With LDA, we obtain for substitutional Ta on the Nb site in hexagonal NiNbP2 (space group #194) (1-in-8 replacement) a near-Fermi-level density of states (DOS, window half-width ≈ 0.4 eV) of 0.388 states/eV per atom.

Calculations on substitutional B on the C site in Mo2GaC MAX phase (1-in-8 replacement) with HSE06 yield a near-Fermi-level density of states (DOS, window half-width ≈ 0.4 eV) of 0.424 states/eV per atom.